{"formula": "Ca₃Be₃Te₂O₁₂", "sg": "Ia3̄d", "xc": "r2SCAN meta-GGA", "volumetric mass density [g/cm^3]": 4.65, "E_compound − E_competing phases [meV atom⁻¹]": -6, "E_coh per atom [eV atom⁻¹]": 5.26}
{"formula": "BaCu₂(112̄2)", "sg": "P6/mmm", "xc": "r2SCAN+rVV10", "WF [eV]": 2.6}
{"formula": "Li₂HoYMg₂W₂N₈", "sg": "P1", "xc": "r2SCAN meta-GGA", "remark": "4f levels left out", "calculated minimum vertical gap between the valence and conduction bands [eV]": 3.60}
{"formula": "SbTe₅(111)", "sg": "P2/m", "xc": "r2SCAN+rVV10", "WF [eV]": 4.6}
{"formula": "Li2Bi2O5", "sg": "C2/m", "xc": "r2SCAN meta-GGA", "bulk modulus K [GPa]": 88}
{"formula": "Ca4FeO5", "sg": "C2/m", "xc": "r2SCAN+U", "calculated bandgap [eV]": 3.0}
{"formula": "Sr₄Sb₂Se(211)", "sg": "I4̄2d", "xc": "r2SCAN+rVV10", "remark": "perhaps lowered by a distortion", "E_surf [J m-2]": 0.7}
{"formula": "Ag3Pb2Sn3P6", "sg": "I-43m", "xc": "r2SCAN meta-GGA", "total magnetic moment per atom [μ_B/atom]": 0.0}
{"formula": "IrSi₂", "sg": "Fm3̄m", "xc": "r2SCAN meta-GGA", "enthalpy of formation [eV atom⁻¹]": -0.5}
{"formula": "ordered In₁.₅Al₀.₅S₃", "sg": "R3", "xc": "r2SCAN meta-GGA", "enthalpy of formation [eV atom⁻¹]": -0.8}
{"formula": "Cs₃Bi₂V₂O₈(AsO₄)", "sg": "C2/c", "xc": "DFT (PBEsol)", "mean atomic volume [Å^3/atom]": 18}
{"formula": "GeSb₂", "sg": "P3̄m1", "xc": "r2SCAN+rVV10", "intraband plasma frequency for a-axis polarisation [eV]": 10.83, "plasma frequency along the b axis [eV]": 10.83, "ωp,c [eV]": 10.81, "largest plasma energy ħω_p along any direction [eV]": 10.83}